First-principles data

Li3Sc(BO3)2 [P21/c, #14] | r2SCAN | E_f: -2.8 eV atom⁻¹
GdAuIn [P-62m, #189] | r2SCAN | E_f: -0.8 eV atom⁻¹
MnTa2O6 [C2/m, #12] | PBE | E_f: -2.5 eV atom⁻¹
YSbO4 [P2/c, #13] | PBEsol | E_f: -2.4 eV atom⁻¹
PbLuCuS3 [R3m, #160] | r2SCAN+rVV10 | E_f: -1.2 eV atom⁻¹
LaYMn6Si5 [I4mm, #107] | r2SCAN | E_f: -0.5 eV atom⁻¹
Ta4Co3Sn4 [P-43m, #215], spin polarization neglected | r2SCAN | E_f: 0.0 eV atom⁻¹
TaGe2 [I4/mmm, #139] | r2SCAN | E_f: -0.1 eV atom⁻¹
Rb2MnTaS4 [P4222, #93] | r2SCAN+rVV10 | E_f: -1.3 eV atom⁻¹
Cr3O5 [C2/c, #15] | r2SCAN | E_f: -2.3 eV atom⁻¹
VF3 [R-3c, #167] | r2SCAN+U | E_f: -3.2 eV atom⁻¹; vs lab value: formation enthalpy = -1297 kJ/mol, or -3.3606 eV/atom (298.15 K)
K2TaTcN4 [P21, #4] | r2SCAN+rVV10 | E_f: -0.6 eV atom⁻¹
LaThSi2 [Amm2, #38] | r2SCAN | E_f: -0.7 eV atom⁻¹
Rb2AuTl [Cmcm, #63] | HSE06 | E_f: -0.1 eV atom⁻¹
BaTmFe4O7 [C2, #5] | r2SCAN+U | E_f: -2.3 eV atom⁻¹
MnRuCl6 [R3] | r2SCAN+rVV10 | E_f: -1.1 eV atom⁻¹